Simulation summary

The W_Hf–O_i complex in monoclinic hafnia (lowest-energy configuration for each charge state) was studied in DD-r2SCAN (remark: not checked against measurements), where its relaxation volume ΔV_rel of the 0 charge state equals -4.5 Å3, its formation energy sensitivity to equibiaxial tensile strain in the (001) plane for the defect with charge 0, ∂E_form/∂ε equals 167 meV/% and its strain derivative of the defect formation energy under uniaxial tension along [100], charge state 0 equals 100 meV/%.

Within r²SCAN, the Hf_Si defect in silicon (lowest-energy configuration for each charge state) is found to have a relaxation volume ΔV_rel of the 0 charge state of 14.7 Å3, a formation energy sensitivity to equibiaxial tensile strain in the (001) plane for the defect with charge 0, ∂E_form/∂ε of -112 meV/% and a strain derivative of the defect formation energy under uniaxial tension along [110], charge state 0 of -53 meV/%.

Within HSE, the Si_Al–Si_Al complex in aluminum nitride (lowest-energy configuration for each charge state) (remark: not checked against measurements) is found to have a relaxation volume ΔV_rel of the 0 charge state of 0.7 Å3, a formation energy sensitivity to equibiaxial tensile strain in the (001) plane for the defect with charge 0, ∂E_form/∂ε of 40 meV/%, a minimum ∂E_form/∂ε over orientations, uniaxial tension along [100] with lateral relaxation, charge state 0 of -10 meV/% and a maximum ∂E_form/∂ε over orientations, uniaxial tension along [100] with lateral relaxation, charge state 0 of 63 meV/%.

Within DD-r2SCAN, the As_Si–F_C complex in 4H-silicon carbide (lowest-energy configuration for each charge state) (remark: not checked against measurements) is found to have a relaxation volume in charge state +1 with the Fermi level at the valence band maximum of 8.8 Å3, a relaxation volume for q = +1, E_F at the CBM of 9.3 Å3, a dΔE_f/dε for (001) in-plane biaxial strain (positive in tension), q = +1, ε_F = 0 at the VBM of -292 meV/%, a strain derivative of the defect formation energy for uniaxial stress along [100] (tensile strain positive), charge state +1, E_F at the VBM, minimum over defect orientations of -140 meV/% and a formation energy change per unit tensile strain under [100] uniaxial stress, highest value over orientations, q = +1, E_F at the valence band maximum of -97 meV/%.